Computed values

Si dangling bond back-bonded to two N and one O near the Si2N2O/Si(001) interface, 3.4 Å into the amorphous Si2N2O from interface 2, total charge 0, reaction: Si• + HF → Si-F + H; RPBE (remark: one path at one site in one model; the released atom ends up bonded, not free; an end point may not be fully relaxed; more than one step, with one saddle converged; not checked against measurements); E_TS relative to neutral DB + HF(g): 1.62 eV